First-principles data

Crystal & System & Theory & Mean length of its Ti-N bonds to the surface (before the kick) [Å] & Bader charge of the kicked Ti (before the kick) [e] & Mean Bader charge of the N bonded to it (before the kick) [e] \\
\hline
bare TiN(111), ending in Ti & recoil ejection of Ti from the surface, Ti recoil perpendicular to and away from the surface, outermost site, 3 Ti–N surface bonds, cell area 0.93 nm², 0 K & r2SCAN & 2.07 & 1.00 & -1.87 \\